First-principles data

monoclinic Ba5SnS6 (#12) by GGA-PBEsol (remark: doubtful) -> hole effective mass m_h* harmonically averaged over directions 1.696 m0
MnPtS2O8 (C2/m) by GGA-PBEsol (remark: doubtful) -> hole effective mass m_h* harmonically averaged over directions 3.726 m0
SrGaAlS4 (P4/nbm) by TM -> hole effective mass m_h* harmonically averaged over directions 0.926 m0
1T-PtS2 by rVV10 -> hole effective mass m_h* harmonically averaged over directions 0.712 m0
triclinic Li2AlGaSeTe3 (#1) by AM05 -> hole effective mass m_h* harmonically averaged over directions 0.421 m0, Li2Al2SeTe3–Li2Ga2SeTe3 mixing energy (C2 endmembers as reference) 0.607 meV per atom
trigonal InNO2 (#152) by r²SCAN -> hole effective mass m_h* harmonically averaged over directions 0.824 m0, G_Hill 7.78 GPa, aggregate Young's modulus Y (VRH) 20.87 GPa, elastic constant C11 31.94 GPa, elastic constant C12 19.16 GPa, elastic constant C13 13.90 GPa
fluorite-type MgF2 (Fm-3m) by rSCAN -> hole effective mass m_h* harmonically averaged over directions 1.963 m0
orthorhombic MgTeMoO6 (#18) by r²SCAN (remark: doubtful) -> hole effective mass m_h* harmonically averaged over directions 3.418 m0
orthorhombic InAl2NP2 (#44) by r²SCAN (remark: doubtful) -> hole effective mass m_h* harmonically averaged over directions 0.329 m0
orthorhombic CdSnPAs (#24) by TASK -> hole effective mass m_h* harmonically averaged over directions 0.153 m0
monoclinic Al3GaSn4Te4 (#6) by HSE06+D3(BJ) (remark: doubtful: the gap is so narrow that the bands may be inverted) -> hole effective mass m_h* harmonically averaged over directions 0.201 m0
rhombohedral NiO2 (#166) by LDA -> hole effective mass m_h* harmonically averaged over directions 3.667 m0
monoclinic Cd2Si2As3P (#5) by r²SCAN -> hole effective mass m_h* harmonically averaged over directions 0.195 m0, frequency of the highest optical mode at Γ in the computed cell 451.4 cm^-1, CdSiP2–CdSiAs2 mixing energy (I-42d endmembers as reference) 2.892 meV per atom
trigonal LaAgSe2O8 (#164) by r²SCAN (remark: doubtful: two programs disagree under PBEsol) -> hole effective mass m_h* harmonically averaged over directions 4.931 m0
BaTa2Se5S (Cm) by HSE -> hole effective mass m_h* harmonically averaged over directions 0.431 m0
AgBO2 (I-42d) by r²SCAN (remark: doubtful) -> hole effective mass m_h* harmonically averaged over directions 2.294 m0